Simulation summary

BLYP gives WTiO₅ (Amm2) (-0.8% uniaxial strain parallel to [010]) a volume per atom of 14 A^3/atom. DFT-PBE gives ordered Ba₀.₅Sr₀.₅RuO₃ (Imm2) a heat of formation of -1.8 eV per atom.